## ordered ZnSe0.5Te0.5 in Pmc2_1
Stillinger-Weber (force field) results
lowest optical phonon at the zone centre (negative if imaginary): 70.10 cm⁻¹

## ordered LaRuGe0.5Si0.5 in P4mm, at 8 GPa
HSE06 results
lowest optical phonon at the zone centre (negative if imaginary): 107.2 cm⁻¹

## Ba1 Fe1 La2 in R3m
MACE-MPA-0 (machine-learned potential) results
lowest optical phonon at the zone centre (negative if imaginary): -32.39 cm⁻¹

## Ba2CuO2F2 in I4/mmm, +5.4% shear strain between [110] and [001]
r²SCAN results
lowest optical phonon at the zone centre (negative if imaginary): 83.31 cm⁻¹

## Ge3 Si2 Sn1 in Cm, +1% biaxial strain in the (001) plane
PET-OMAD-S (machine-learned potential) results
lowest optical phonon at the zone centre (negative if imaginary): 64.51 cm⁻¹

## Al1 Co1 Ir1 Ti1 in F-43m, at 16 GPa
SevenNet-l3i5 (machine-learned potential) results
lowest optical phonon at the zone centre (negative if imaginary): 144.7 cm⁻¹

## Ca1 O6 Sn1 Ti2 in Amm2
LDA results
lowest optical phonon at the zone centre (negative if imaginary): 95.54 cm⁻¹

## Cs2 Cu1 F6 K1 in Fm-3m, -2.4% biaxial strain in the (111) plane, other dimensions held
r²SCAN results
lowest optical phonon at the zone centre (negative if imaginary): 72.84 cm⁻¹

## Ba1 O3 S1 in P2_1/m
r²SCAN results
lowest optical phonon at the zone centre (negative if imaginary): 77.44 cm⁻¹
mean lattice thermal conductivity at 300 K: 2.640 W/(m K)
mean lattice thermal conductivity at 300 K with a single isotope of each element: 2.664 W/(m K)

## Cd1 Mg1 S3 Zn1 in R3m, -1% uniaxial strain along [11-20]
r²SCAN results
lowest optical phonon at the zone centre (negative if imaginary): 44.32 cm⁻¹
mean electronic relative permittivity: 4.819
long-wavelength refractive index (mean over directions): 2.195

## Ag2 Cu1 in I4/mmm
HSE06 results
lowest optical phonon at the zone centre (negative if imaginary): 88.45 cm⁻¹

## TiSi2-type TiGe2, +1% biaxial strain in the (001) plane
PET-MAD-S 1.6 (machine-learned potential) results
lowest optical phonon at the zone centre (negative if imaginary): 74.33 cm⁻¹

## Mg1 Pb1 Sn2 Te4 in P2/m, +3% biaxial strain in the (001) plane
PET-MAD-S 1.6 (machine-learned potential) results
lowest optical phonon at the zone centre (negative if imaginary): -28.50 cm⁻¹

## Ga2 Mg5 Ti1 in C222
r²SCAN results
lowest optical phonon at the zone centre (negative if imaginary): 69.82 cm⁻¹

## O3 S1 in P2_1/c, +0.75% biaxial strain in the (001) plane
HSE06+D3(BJ) results
lowest optical phonon at the zone centre (negative if imaginary): 40.97 cm⁻¹

## ordered Sn0.5Si0.5O2 in P-42_1m
PBEsol results
lowest optical phonon at the zone centre (negative if imaginary): 146.1 cm⁻¹

## Ir7 Ru1 in Fm-3m
PET-OMAD-S (machine-learned potential) results
lowest optical phonon at the zone centre (negative if imaginary): 119.3 cm⁻¹

## Ag1 Pd2 W1 in P4/mmm, +1.5% biaxial strain in the (001) plane
PBEsol results
lowest optical phonon at the zone centre (negative if imaginary): 96.36 cm⁻¹

## Be1 Cd1 Te4 Zn2 in P-42m
PET-OMat-S (machine-learned potential) results
lowest optical phonon at the zone centre (negative if imaginary): 45.74 cm⁻¹

## Co1 Si2 Zr2 in C2/m, -2% uniaxial strain along [100]
r²SCAN results
lowest optical phonon at the zone centre (negative if imaginary): 121.3 cm⁻¹

## Au3 Hf2 Pd1 in P4mm
PET-OMAD-S (machine-learned potential) results
lowest optical phonon at the zone centre (negative if imaginary): 67.50 cm⁻¹

## Ba1 La1 Te2 in R-3m
MACE-MPA-0 (machine-learned potential) results
lowest optical phonon at the zone centre (negative if imaginary): 78.58 cm⁻¹

## Ga1 N1, +3% biaxial strain in the (11-20) plane, other dimensions held
r²SCAN results
lowest optical phonon at the zone centre (negative if imaginary): 142.3 cm⁻¹
mean electronic relative permittivity: 5.750
long-wavelength refractive index (mean over directions): 2.398
measured: unstrained Ga1 N1 (hexagonal, P63mc): electronic permittivity = 5.35 (298 K); unstrained Ga1 N1 (wurtzite, P63mc): refractive index = 2.4 (at 555 nm, 300 K)

## Hg6 Mg1 Se5 Te2 in R3m, -1.6% biaxial strain in the (0001) plane
PBEsol results
lowest optical phonon at the zone centre (negative if imaginary): 13.19 cm⁻¹